| Compound | System | Functional | Remark | Reaction energy (each species adsorbed separately) [eV] |
|---|---|---|---|---|
| the reaction MoO2* → MoO* + O* on Mo(110) precovered with 7.1 C per nm² | 1.12 nm² cell | rev-vdW-DF2 | this method puts whole depositions too far uphill; the surface itself rearranges; the layer rearranges into a higher form than its reference, and a lower one may exist; the layer rearranges into a lower form than its reference; the layer has a lower arrangement that the search missed; the search may have missed a lower arrangement of the layer; may include a further rebuilding of the surface | -0.92 |
| elementary step CHNH₂* + * → CHNH* + H* on Ni₂Al₃(101̄1) with Al termination | - | rev-vdW-DF2 | not checked against measurements | -0.81 |